First-principles data

rev-vdW-DF2 run on H loss from cyclo[CH2CH2CH2CHCH]* to the surface, giving cyclo[CH2CH2CHCHCH]* + H*, on Ir(211) (remark: this method missed its lab check) finished: activation barrier from the adsorbed reactant = 0.23 eV, energy of the transition state relative to the gas-phase reactant = -1.97 eV
ωB97M-V//ωB97X-D3(BJ) run on gas-phase reaction MoO2Br2 + cyclo[OSiH2OSiH2OSiH2] → MoO2(OSiH2OSiH2OSiH2Br)Br, second reactant: a molecular model of a siloxane ring of three Si; surface modeled: silica (remark: not checked against measurements) finished: reaction enthalpy at 298 K = -9.6 kJ/mol, Gibbs energy of reaction at 100 °C and 1 bar = 50.4 kJ/mol, Gibbs energy of reaction at 200 °C and 1 bar = 67.5 kJ/mol, Gibbs energy of reaction at 300 °C and 1 bar = 84.6 kJ/mol, Gibbs energy of reaction at 400 °C and 1 bar = 101.5 kJ/mol